First-principles data

When a Ga interstitial complexed with a S-for-O substitution in monoclinic gallium(III) oxide is calculated with PBE0 (remark: S_O–Ga_i(+7) may not be converged; S_O(+4) may not be converged; the host may rearrange around S_O(+4)), the pair binding energy (> 0 is attractive) for (S_{O}-Ga_{i})••••••• from S_{O}•••• + Ga_{i}••• is -2.48 eV. When the (100) surface of VP2O7 (Fdd2) (ending in O over P) is calculated with r2SCAN+U, the energy separation of unfilled surface states below the conduction-band bottom is 0.57 eV and the azimuthally averaged tensile surface stress is 0.7 N/m. We ran r2SCAN with HSE06 band edges on Sn on Sb's site in MgAgSb (I-4c2) (in the growth that favours it most) and found that its defect formation energy at the valence band maximum (q = 0) is 0.84 eV and its defect formation energy at the valence band maximum (q = -1) is 0.84 eV. We ran r2SCAN+rVV10 with HSE06 band edges on a F-for-S substitution in trigonal ordered MoSe1.5S0.5 (P3m1, #156) and found that its emission bandwidth at room temperature for electron capture by a center of charge +1 is 0.27 eV. We ran HSE06 hybrid DFT on Sn on In's site next to interstitial F in InGaZnO4 (P2/m) (an ordered alloy) (remark: Sn_In–F_i(+2) can rearrange into a lower defect; Sn_In–F_i can rearrange into a lower defect; shallow levels aren't counted) and found that its highest thermodynamically stable charge state is 2 e. When a S-for-O substitution in monoclinic tungsten(VI) oxide (P21/c, #14) (atomic position 4e: 0.25, 0.18, 0.49) is calculated with r2SCAN with HSE06 band edges (remark: further charges may be stable), the spectral width of the emission at room temperature (h⁺ capture, initial q = 0) is 0.62 eV. We ran r2SCAN with HSE06 band edges on a Cr-for-Ga substitution in tetragonal ordered Ga0.75Al0.25P (I-42m, #121) (Wyck. 2a, frac. coords. 0 0 0) and found that its (+1/0) thermodynamic transition level above the valence band edge is 0.64 eV, its (+1/0) thermodynamic transition level below the conduction band edge is 1.65 eV, its (0/-1) thermodynamic transition level above the valence band edge is 1.35 eV, its (0/-1) thermodynamic transition level below the conduction band edge is 0.94 eV, its (-1/-2) thermodynamic transition level above the valence band edge is 2.09 eV and its (-1/-2) thermodynamic transition level below the conduction band edge is 0.19 eV. We ran r2SCAN+rVV10 with HSE06 band edges on a Sb-site vacancy in rhombohedral GaCdSbS (R3m, #160) (at the chemical potential limit most favorable to the defect) (remark: further charges may be stable) and found that its defect formation energy with EF halfway between the VBM and CBM is 2.40 eV.